Computed values

Q: What does r2SCAN+rVV10 give for the etch step (*Ge)(*Si)(*SiF)GeF + F2(g) → (*Si)(*SiF)GeF2 + *GeF (F2 breaking the Ge-Ge back bond) on Si0.5Ge0.5(100)-2×1 with one F saturating the dangling bond of each dimer atom (at the Ge initially bonded to F (1.75 Å), Si (2.40 Å), Si (2.47 Å) and Ge (2.43 Å), breaking its 2.43 Å bond, 1.22 nm² cell) (remark: one random arrangement of the alloy)?
A: The minimum of the two new Ge-F bond lengths in the product is 1.73 Å and the equilibrium length of the longer new Ge-F bond in the product is 1.81 Å.

Q: What does r2SCAN+rVV10 give for the etch step *GeF3 + HF(g) → *GeF3-F + H (on 1 O) (HF splitting its H-F bond; once the site has reacted with 3 HF) on bare rutile GeO2(110) (1.07 nm² cell) (remark: sensitive to the slab's thickness)?
A: The newly formed Ge–F bond distance in the product state is 1.79 Å.